Q: What does r²SCAN give for trigonal LaYNi$_2$P$_2$ [P$\bar{3}$m1]?
A: The elastic stiffness constant C$_{11}$ is 218 GPa, the elastic stiffness constant C$_{12}$ is 94.1 GPa, the elastic stiffness constant C$_{13}$ is 84.5 GPa, the elastic stiffness constant C$_{33}$ is 160 GPa, the elastic stiffness constant C$_{44}$ is 62.0 GPa and the elastic stiffness constant C$_{14}$ is 5.2 GPa.

Task: estimate the r2SCAN+rVV10 result for monoclinic Nb$_2$WSeS$_5$ [Cm].
Answer: elastic stiffness constant C$_{44}$ 11.4 GPa, elastic stiffness constant C$_{55}$ 12.8 GPa, elastic stiffness constant C$_{66}$ 71.7 GPa, elastic stiffness constant C$_{15}$ -3.3 GPa, elastic stiffness constant C$_{25}$ 3.3 GPa and elastic stiffness constant C$_{35}$ -0.6 GPa

Q: What does r²SCAN give for FeCo3Ni8 [P-31m]?
A: The elastic stiffness constant C$_{11}$ is 368 GPa, the elastic stiffness constant C$_{12}$ is 176 GPa, the elastic stiffness constant C$_{13}$ is 118 GPa, the elastic stiffness constant C$_{33}$ is 406 GPa, the elastic stiffness constant C$_{44}$ is 79.0 GPa and the elastic stiffness constant C$_{15}$ is -4.4 GPa.

Q: What does r²SCAN give for tetragonal Sc$_2$PdGe$_2$ [P4/mbm]?
A: The elastic stiffness constant C$_{11}$ is 178 GPa, the elastic stiffness constant C$_{12}$ is 83.1 GPa, the elastic stiffness constant C$_{13}$ is 81.5 GPa, the elastic stiffness constant C$_{33}$ is 178 GPa, the elastic stiffness constant C$_{44}$ is 77.7 GPa and the elastic stiffness constant C$_{66}$ is 72.6 GPa.